Simulation summary

At the DFT (r2SCAN) level, an O atom (bonded to 2 In and 1 Zn; to 2 In and 2 Zn without the defect; 3.67 Å from the defect) at interstitial H (charge -1; as H on metal; nearest metals Zn at 1.6 Å, Zn at 1.7 Å, In at 2.9 Å, In at 3.1 Å and Zn at 3.3 Å) in amorphous oxide with a metal composition of In:Ga:Zn = 2:1:3 (remark: not checked against measurements; a learned potential made the glass; usually not the lowest form at this charge; without the cell's charged background, about 0.2 eV higher per unit of positive charge; with the core hole its sign may differ) shows an initial-state O 1s binding energy relative to the average for oxygen in the defect-free film of 0.13 eV and an initial-state O 1s core-level binding energy shift relative to the same atom in the defect-free structure of 0.05 eV. At the DFT (r2SCAN) level, GaN (space group P6_3mc, no. 186) (hexagonal wurtzite, one-dimensional strain perpendicular to (10-10), lateral cell dimensions kept constant) shows a length of the most stretched Ga–N bond at 0% tensile strain of 1.949 Å, a length of the most stretched Ga–N bond at 1.2% tensile strain of 1.960 Å, a length of the most stretched Ga–N bond at 3% tensile strain of 1.979 Å, a length of the most stretched Ga–N bond at 6% tensile strain of 2.017 Å, a length of the most stretched Ga–N bond at 9% tensile strain of 2.060 Å and a length of the most stretched Ga–N bond at 12% tensile strain of 2.114 Å. According to r2SCAN with a full core hole, an O atom (neighbours Ga at 1.93 Å (which has 4 O), Zn at 2.01 Å (5 O), Zn at 2.06 Å (4 O), In at 2.23 Å (6 O); 3.59 Å from the defect) at an O vacancy (charge +2; the missing O was bonded to 1 In and 3 Zn; nearest metals Zn at 2.0 Å, In at 2.2 Å, Zn at 2.4 Å, Zn at 2.7 Å and Zn at 3.3 Å) in InGaZnO4 in the amorphous state (remark: such values missed their lab check; a learned potential made the glass; includes a lasting rearrangement of the glass) has a defect-induced shift of the same atom's O K-edge onset of 0.01 eV and an O K-edge NEXAFS centroid shift referenced to the same atom without the defect of -0.03 eV. At the DFT (r2SCAN) level, a Zn atom (bonded to 4 O; 3.08 Å from the defect) at interstitial H (charge +1; as a hydroxyl; nearest metals Ga at 2.4 Å, Zn at 2.5 Å, Zn at 2.6 Å, Ga at 2.8 Å and Zn at 3.1 Å) in amorphous Ga-Zn oxide (Ga:Zn = 1:2) (remark: such values missed their lab check; a learned potential made the glass) shows a C_Q (e²qQ/h) of ⁶⁷Zn of -18.2 MHz and an EFG tensor asymmetry of 0.78.